Compound & Space group & Case & Theory & Four-phonon scattering rate normalized to the total rate for heat-carrying phonons at 300 K (BTE with MLP force constants) [%] & Thermal-conductivity-weighted median phonon mean free path at 300 K from the BTE with a machine-learning interatomic potential [nm] & Lattice thermal conductivity κ$_{a}$ at 300 K (Boltzmann transport, ML potential) [W/(m·K)] & MLIP-based phonon thermal conductivity in the b direction at 300 K from Boltzmann transport theory [W/(m·K)] & Lattice contribution to the c-axis thermal conductivity at 300 K from Boltzmann transport theory with a machine learning potential (MLP) [W/(m·K)] \\
\hline
TaVO$_{4}$ & P4$_{2}$ & temperature: 300 & Boltzmann equation in PET-OMat, on a structure that the potential relaxed and DFT didn't & 3.2 & 96.7 & 5.85 & 5.85 & 6.76 \\
Na$_{2}$PbNiO$_{4}$ & C222$_{1}$ & temperature: 300 & Boltzmann equation in PET-OMat, on a structure that the potential relaxed and DFT didn't & 5.4 & 76.8 & 3.16 & 3.85 & 3.75 \\